Computed values

We ran r2SCAN+rVV10//rev-vdW-DF2 on Zr3Al (Pm-3m) and found that its enthalpy of formation at 298 K (harmonic approximation) is -0.324 eV atom⁻¹.
When gamma-copper(I) bromide (F-43m) is calculated with RPBE//rev-vdW-DF2 (remark: not checked against measurements), the heat of formation at 298 K from solid copper and Br2 gas at 1 bar, with harmonic phonons is -0.225 eV atom⁻¹.
When Hf4Al3 (P6/mmm) is calculated with optB88-vdW//rev-vdW-DF2, the enthalpy of formation at 298 K (harmonic approximation) is -0.384 eV atom⁻¹.
We ran optB88-vdW//rev-vdW-DF2 on B2 IrAl and found that its enthalpy of formation at 298 K (harmonic approximation) is -0.946 eV atom⁻¹.
We ran r2SCAN+rVV10//rev-vdW-DF2 on hexagonal zirconium monophosphide (P63/mmc) (remark: not checked against measurements) and found that its ΔHf(298 K) from Zr(s) and P(s, black), harmonic approximation is -1.583 eV atom⁻¹.
We ran optB88-vdW//rev-vdW-DF2 on CuBr2 (copper(II) bromide) (C2/m) (remark: not checked against measurements; has imaginary modes; open d shells are described poorly without a U) and found that its heat of formation at 298 K from solid copper and Br2 gas at 1 bar, with harmonic phonons is -0.560 eV atom⁻¹.
We ran RPBE//rev-vdW-DF2 on ZrZn22 (Fd-3m) (remark: not checked against measurements) and found that its enthalpy of formation at 298 K (harmonic approximation) is -0.059 eV atom⁻¹.
We ran optB88-vdW//rev-vdW-DF2 on Zr3O (R-3c) (remark: not checked against measurements) and found that its heat of formation at 298 K from solid zirconium and O2 gas at 1 bar, with harmonic phonons is -1.511 eV atom⁻¹.
We ran rev-vdW-DF2 on ZrP2 (zirconium diphosphide) (Pnma) (remark: not checked against measurements) and found that its ΔHf(298 K) from Zr(s) and P(s, black), harmonic approximation is -1.052 eV atom⁻¹.
We ran RPBE//rev-vdW-DF2 on rock salt hafnium carbide (remark: not checked against measurements) and found that its enthalpy of formation at 298 K (harmonic approximation) is -0.923 eV atom⁻¹.
We ran optB88-vdW//rev-vdW-DF2 on Ti7Cl16 (Pnnm) (remark: not checked against measurements; open d shells are described poorly without a U) and found that its heat of formation at 298 K from solid titanium and Cl2 gas at 1 bar, with harmonic phonons is -1.808 eV atom⁻¹.
We ran r2SCAN+rVV10//rev-vdW-DF2 on TiF2 (titanium difluoride) (Fm-3m) (remark: not checked against measurements; open d shells are described poorly without a U) and found that its heat of formation at 298 K from solid titanium and F2 gas at 1 bar, with harmonic phonons is -3.261 eV atom⁻¹.